First-principles data

Na2PdC2 [P-3m1] | r2SCAN | highest polar longitudinal frequency: 525 cm-1
ScHfTaO6 [P4_2nm] | r2SCAN | highest polar longitudinal frequency: 812 cm-1
KCuC2 [P42/mmc] | r2SCAN | highest polar longitudinal frequency: 684 cm-1
quadruple perovskite YCu3Fe4O12 [Im-3] | r2SCAN+U and PBEsol+U | highest polar longitudinal frequency: 611 cm-1
AgMg2WO6 [P1] | r2SCAN and HSE06 | highest polar longitudinal frequency: 818 cm-1
ZrAuIn [F-43m] | r2SCAN | highest polar longitudinal frequency: 185 cm-1
SrLaAl3O7 [Cmm2] | r2SCAN | highest polar longitudinal frequency: 960 cm-1
SrCaYBiO6 [P-1] | r2SCAN | highest polar longitudinal frequency: 665 cm-1
NaMg3Al6Si6O18(BO3)3(OH)4 [R3m] | r2SCAN | highest polar longitudinal frequency: 3952 cm-1
barium selenite (BaSeO3) [P2_1/m] | r2SCAN | highest polar longitudinal frequency: 814 cm-1
KRe2O4F7 [P2/c] | r2SCAN and r2SCAN+rVV10 | highest polar longitudinal frequency: 1070 cm-1
rhenium oxytetrafluoride (ReOF4) [C2/c] | r2SCAN+rVV10 and HSE06 | highest polar longitudinal frequency: 1132 cm-1
betaI-lithium cobalt silicate | r2SCAN+U and HSE06 | highest polar longitudinal frequency: 1013 cm-1
Ba2WN3 [P-1] | r2SCAN | highest polar longitudinal frequency: 882 cm-1
NaCuZrS3 [Cmcm] | r2SCAN | highest polar longitudinal frequency: 341 cm-1
half-Heusler DyPtSb | r2SCAN | highest polar longitudinal frequency: 154 cm-1